gaseous MgCl(NiPr2)⁺, doublet, cation of: chloro(diisopropylamido)magnesium by ωB97X-D3(BJ) -> Hirshfeld charge on the Mg atom 0.71 e, Hirshfeld charge on the Cl atom -0.31 e, Hirshfeld charge on the diisopropylamido ligand 0.60 e, Hirshfeld spin population on the Mg atom 0.03, Hirshfeld spin population on the Cl atom 0.00, Hirshfeld spin population on the diisopropylamido ligand 0.97
amorphous In-Zn mixed oxide with a molar In-to-Zn ratio of 1:2, O atom (bonded to 1 In and 3 Zn at 1.94 to 2.17 Å), melt-quench model no. 4, without defects by LAK on r2SCAN geometries (remark: such values missed their lab check; a learned potential made the glass) -> quadrupole coupling C_Q of ¹⁷O 2.73 MHz
amorphous In-Ga-Zn-O (In:Ga:Zn = 1:1:2), metal atom (of those within 4 Å) whose 1s level changes most at an O vacancy (charge +2) by r2SCAN meta-GGA (remark: such values missed their lab check, which had only other elements; a learned potential made the glass; most sites include a lasting rearrangement of the glass) -> size of the quadrupole coupling C_Q of ¹¹⁵In (mean over 7 sites where that is In) 298 MHz, size of the quadrupole coupling C_Q of ¹¹⁵In (lowest of 7 sites where that is In) 176 MHz, size of the quadrupole coupling C_Q of ¹¹⁵In (highest of 7 sites where that is In) 380 MHz, scatter (1σ) of the size of the quadrupole coupling C_Q of ¹¹⁵In (over 7 sites where that is In) 73 MHz
amorphous SiO2 with 4.1 × 10¹⁴ F atoms/cm², etch step (*O)SiF3 + HF(g) + H2O(g) → *OH + H2O(g) + SiF4(g) (HF breaking the last Si-O back bond, with H2O as the proton's relay; once the site has reacted with 2 HF), reaction site: Si, initial bonds to F: 1.56, 1.57 and 1.57 Å, to O: 1.60 Å, bond broken: 1.60 Å, cell area: 1.45 nm² by r2SCAN+rVV10 (remark: not checked against measurements; one patch of a glass that a learned potential made; one site of one small amorphous model; the surface is metastable, as it has a lower form) -> co-adsorption energy of both molecules before reaction (negative if bound) -1.21 eV, reaction energy (from the separated reactants to the separated products) 0.00 eV, reaction energy (from the separated reactants to the adsorbed products, before desorption) -1.04 eV, desorption energy of both gaseous products 1.05 eV
short-circuited LaNiO3(001)/wurtzite GaN(0001)/LaNiO3(001) capacitor with LaO-terminated electrodes, 8 cation planes, cubic perovskite LaNiO3 electrodes strained to the film, single domain by PBEsol on r2SCAN+rVV10 geometries (remark: not checked against measurements; an electrode reconstructed; an interface reacted) -> out-of-plane electric field in the film (negative if it opposes the polarization) -4.9 MV/cm
hydroxylated m-HfO2(-111) with 2.3 terminal OH, 2.3 bridging OH and 2.3 H2O per nm², Mo atom (bonded to 6 F, and to 2 O of the surface) of intact adsorbed MoF6, adsorbate coverage of 0.76 per nm² by r2SCAN+rVV10 (remark: a bond of the surface opens) -> shortest bond length Mo-F 1.85 Å, longest bond length Mo-F 2.15 Å, shortest bond length Mo-O (to the surface) 1.91 Å, longest bond length Mo-O (to the surface) 2.08 Å, height above the adsorbate-free surface's top heavy atom 0.4 Å
amorphous In2O3, O atom (bonded to 4 In; 2.81 Å from the defect) at an O vacancy (charge +2; the missing O was bonded to 3 In; nearest metals In at 2.1 Å, In at 2.2 Å, In at 2.5 Å, In at 3.4 Å and In at 3.8 Å) by LAK on r2SCAN geometries (remark: such values missed their lab check; a learned potential made the glass) -> quadrupole coupling C_Q of ¹⁷O 2.04 MHz
clean (110) surface of molybdenum, band of the skeletal bend at CH bonded to two C and three Mo (mixed with the symmetric Mo-C stretch of CH bonded to two C and three Mo; the 4th highest in wavenumber of 5 such; one mode per cell) at the reacting site after the step Pt(MeCp)Me3 → Pt(MeCp)Me2* + Me*, 1.1 nm² per periodic cell by r2SCAN+rVV10 (remark: other bonds also changed, which the equation doesn't show; the product may have lower forms) -> share of the named motion in the band 22 %
solid Ho(C12H19N2)3 (C12H19N2 has SMILES CC(C)N=C(C#CC1CC1)[N-]C(C)C), molecular crystal, space group P-1, 2 formula units per primitive cell, an ordered model of a disordered crystal by r2SCAN-D4//rev-vdW-DF2 (remark: the same calculation in rev-vdW-DF2 missed its lab check on differences between like compounds) -> static sublimation energy (no vibrations) 175.7 kJ/mol, sublimation enthalpy at 298 K (estimated as the static energy minus 2RT) 170.7 kJ/mol, D4 dispersion part of the static sublimation energy 127.5 kJ/mol
the second transition state in the aqueous cleavage of the Si-N bond of SiF3-NHSiH3 (a cluster model of silicon nitride) by H3PO4, 1 further explicit water, etchant at 1 mol/L, associative path; at this point: H transfer by B3LYP-D4/C-PCM -> Si-N distance (bond to the leaving group) 1.778 Å, magnitude of the imaginary frequency 729 cm-1
initial intermediate in the aqueous NH3-mediated hydrolysis of the Si-N linkage in Si(NHSiH3)2(NH2)-NHSiH3 (a molecular model of silicon nitride), 3 further explicit waters, etchant at 1 mol/L, associative path; at this point: adduct by B3LYP-D4/C-PCM -> Si-N distance (bond to the leaving group) 1.764 Å, Si-O distance (new bond) 1.879 Å, angle between the new bond and the bond to the leaving group 88 degrees
substitutional nitrogen (N_O) near the interface in an amorphous Al2O3-on-InGaZnO4 stack, both layers amorphous, 6.5 angstroms inside the InGaZnO4 (amorphous) from interface 1 by r2SCAN meta-GGA (remark: one site in one model; one charge is only metastable; the glass itself may hold the carrier; includes a wider rearrangement of the stack; the same calculation in HSE06 missed its lab check) -> transition level above valence band of amorphous InGaZnO4 (+4/+3) -0.45 eV
bare Cu(100), C atom (in CH3In; bonded to 3 H and In) of reacted InMe3 (split into CH3In (on Cu) and 2 × CH3 (on Cu)), coverage 0.99 per nm² by r2SCAN ΔSCF on r2SCAN+rVV10 geometries (remark: its lab check passed, but had no case like this; other products may be lower; a charge-transfer final state, so the main line may lie higher) -> core-level C 1s binding energy (from the Fermi level, calibrated to one measured line) 283.85 eV
MoO2Cl2* + SiI3* → MoO2Cl* + SiClI3* on the Si-terminated hexagonal MoSi2(10-11) surface by harmonic transition-state theory on rev-vdW-DF2 (remark: this method missed its lab check on barriers; a lower path, on which other bonds change too, may exist) -> log10 of the backward rate constant in s⁻¹ (300 °C, per site at unit coverages) 1.2
amorphous SiBCN containing 8 atomic percent hydrogen (modeled as Si28B24N54C8H10), reaction Si-N + HBr → Si-Br + H-N of one molecule with one Si-N bond, a single 1.67 Å bond taken as typical, Si under attack has 3 Si–N and 1 Si–C bonds, leaving N bridges 3 Si with angles of 124° and 140° to the attacked bond by transition-state theory on r2SCAN+rVV10 (remark: not checked against measurements; the glass is a bond-switching model; other bonds change too; this glass's gap and easiest reactions may be those of defects; the attacked bond doesn't fully break; no tunnelling or back reaction) -> log10 of the rate constant in s⁻¹ (once the molecule is beside the bond, 400 °C) 12.0, log10 of the rate per bond in s⁻¹ (in equilibrium with the gas at 1 bar, 400 °C) -46.8, log10 of the rate constant in s⁻¹ (once the molecule is beside the bond, 900 °C) 12.5, log10 of the rate per bond in s⁻¹ (in equilibrium with the gas at 1 bar, 900 °C) -24.8
HfO4Si (I41/amd), lanthanum-lanthanum pair (La_Hf–La_Hf), charge 0, spin 1, about C1 symmetry, nucleus: O with 1 Si at 1.61 Å and 2 La at 2.35 to 2.39 Å, 5.57 Å from the atom with the most spin by r2SCAN on HSE06 geometries (remark: the defect's images may have set the spin's place) -> quadrupole coupling eQVzz/h of ¹⁷O -3.99 MHz, net spin on the atom (in its Voronoi cell) 0.258 electrons
amorphous In-Ga-Zn oxide (In:Ga:Zn = 10:1:1), O atom (bonded to 3 In and 1 Zn; 3.45 Å from the defect) at an O vacancy holding two H (charge +2; as one H on metal and a hydroxyl; the missing O was bonded to 2 In and 1 Ga; nearest metals Ga at 1.8 Å, In at 2.0 Å, In at 2.3 Å, In at 3.2 Å and In at 3.5 Å) by r2SCAN meta-GGA (remark: not checked against measurements; a learned potential made the glass; without the cell's charged background, about 0.2 eV higher per unit of positive charge; with the core hole its sign may differ) -> initial-state O 1s binding-energy shift (relative to its element's mean in the defect-free film) 0.25 eV, initial-state O 1s binding-energy shift (relative to the same atom without the defect) 0.22 eV
unsupported (001) nanosheet comprising 4 cationic layers of t-Hf0.5Zr0.5O2 (P42/nmc), indexed on a 3.6 × 3.6 × 5.2 Å cell, Hf and Zr in alternate planes, in-plane lattice relaxed, with areas as cut, bare by HSE06 on r2SCAN+rVV10 geometries (remark: not checked against measurements; the film left that phase as it relaxed, and what it became depends on the search; the k-mesh can miss a band edge) -> electron affinity (mean of both faces) 3.12 eV
V_O defect in the vicinity of the interface between a-Al2O3 and the (001) surface of SnO, 7.6 Å into the SnO from interface 1, total charge 0, reaction: the O vacancy + H2 → 2 H on its cations by HISS (remark: one path at one site in one model; not checked against measurements) -> energy of the initial state relative to the neutral site alone and H2 in the gas 1.21 eV, energy of the transition state relative to the neutral site alone and H2 in the gas 1.63 eV, energy of the final state relative to the neutral site alone and H2 in the gas 0.50 eV
amorphous Ga-Zn mixed oxide with a molar Ga-to-Zn ratio of 1:1, Ga atom (bonded to 5 O; to 4 O without the defect; 3.89 Å from the defect) at an O vacancy holding two H (charge +2; as one H on metal and a hydroxyl; the missing O was bonded to 2 Ga and 1 Zn; nearest metals Ga at 1.9 Å, Ga at 1.9 Å, Ga at 3.5 Å, Zn at 3.8 Å and Ga at 3.8 Å) by r2SCAN meta-GGA (remark: such values missed their lab check; a learned potential made the glass; includes a lasting rearrangement of the glass) -> quadrupole coupling C_Q of ⁷¹Ga 25.5 MHz, field-gradient asymmetry η 0.59
NbAl3 (I4/mmm), D022 structure, in tension along [111], other stresses relaxed by r2SCAN meta-GGA -> distance between the Nb-Al neighbours that the load stretches most (at 0% tensile strain) 2.875 Å, distance between the Nb-Al neighbours that the load stretches most (at 1% tensile strain) 2.897 Å, distance between the Nb-Al neighbours that the load stretches most (at 2.5% tensile strain) 2.931 Å, distance between the Nb-Al neighbours that the load stretches most (at 5% tensile strain) 2.989 Å, distance between the Nb-Al neighbours that the load stretches most (at 7.5% tensile strain) 3.047 Å, distance between the Nb-Al neighbours that the load stretches most (at 10% tensile strain) 3.105 Å
GeSe2 in the amorphous state, reaction Ge-Se + H2O → Ge-OH + H-Se of one molecule with one Ge-Se bond, at a typical Ge–Se–Ge linkage of 101°, breaking bond 2.4 Å, target Ge bonded to 4 Se, leaving Se to 2 Ge by r2SCAN on r2SCAN+rVV10 geometries (remark: the same calculation in r2SCAN+rVV10 missed its lab check on reaction energies; a learned potential made the glass) -> reaction energy (from the free gas and the empty glass, negative if favourable) 0.64 eV
amorphous In-Ga mixed oxide with a molar In-to-Ga ratio of 2:1, O atom (neighbours Ga at 1.92 Å (which has 4 O), Ga at 2.02 Å (4 O), In at 2.32 Å (6 O), In at 2.41 Å (7 O); 2.63 Å from the defect) at an O vacancy with one H 4.4 Å away (charge +1; as H on metal; the missing O was bonded to 1 In and 2 Ga; the metals nearest to the vacant site are Ga at 2.1 Å, Ga at 2.5 Å, In at 2.7 Å, In at 3.1 Å and Ga at 3.2 Å) by r2SCAN meta-GGA (remark: such values missed their lab check; a learned potential made the glass; the sign means little, as η is near 1) -> quadrupole coupling C_Q of ¹⁷O 2.74 MHz, field-gradient asymmetry η 0.85
amorphous In-Zn mixed oxide with a molar In-to-Zn ratio of 1:3, Zn atom (bonded to 4 O; 3.40 Å from the defect) at interstitial H (charge -1; as a hydroxyl; nearest metals In at 2.6 Å, Zn at 2.7 Å, In at 2.7 Å, Zn at 2.9 Å and Zn at 2.9 Å) by HSE06 on r2SCAN geometries (remark: such values missed their lab check; a learned potential made the glass; it may ionize in a larger cell; metals trap two of the electrons, and in HSE06 such forms are almost never as stable as charge +1; includes a lasting rearrangement of the glass) -> quadrupole coupling C_Q of ⁶⁷Zn 21.1 MHz